Calculated properties

Compound  Symmetry  System  Functional  Cleavage energy Ecl [J/m²]
diphosphorus trisulfide  P-1  free-standing 2D crystal, thickness of 2 layers  PET-MAD-S 1.6+D3(BJ) (machine-learned potential)  0.30
alpha-hafnium nitride bromide  -  free-standing 2D crystal, thickness of 2 layers  PBE+D3(BJ)  0.26
ordered W0.5Mo0.5SSe  Cm  free-standing 2D crystal, layer number N = 1  PET-OMat-S+D3(BJ) (machine-learned potential)  0.53
HfZr2Se6  P-31m  sheet, 2 layers  PBE+D3(BJ)  0.46